Calculated properties

formula & symmetry & system & method & remark & result \\
\hline
In$_{2}$Ga$_{3}$As$_{4}$Sb (100) surface & I-4m2, tetragonal & 4.2 Å film & r²SCAN & - & mean distance to the nearest neighbour 2.475 Å; distance between the film's outermost nuclei 3.818 Å; shortest distance between two atoms 2.382 Å \\
K2TiO3 & Cmcm & V substituting for Ti, 1 in 6 & GGA-PBEsol & - & computed gap between filled and empty levels 0.763 eV \\
Sn$_{3}$Se$_{4}$ (001) surface & C2/m, monoclinic & 6.2 Å film & HISS & - & electron affinity 3.78 eV \\
V2WMo2 & R-3m & (10-11) surface, 7.2 Å film & HSE & - & density of states within about 0.2 eV of the Fermi level 0.676 states/eV per atom \\
CaHfS$_{3}$ & Pnma, orthorhombic & - & PET-MAD-S 1.6+D3(BJ) (machine-learned potential) & - & volume 21.5 Å³/atom \\
WAl$_{5}$ & P6$_{3}$22, hexagonal & substitutional chromium impurity at the tungsten site, 1 in 6 & LAK & - & density of states within about 0.4 eV of the Fermi level 0.189 states/eV per atom \\
Pb$_{7}$S$_{3}$SeTe$_{3}$ & Cm, monoclinic & - & HSE & - & computed widest gap near the Fermi level 0.702 eV; computed gap between filled and empty levels 0.702 eV \\
Mg2CdZn3S6 & Cm & neutral S vacancy (next to 1 Cd, 1 Mg and 2 Zn), 48-atom cell & GGA-PBEsol & doubtful: it relaxed to a cell whose proportions differ from the given one's by over 8% & computed widest gap near the Fermi level 2.205 eV; computed gap between filled and empty levels 2.205 eV \\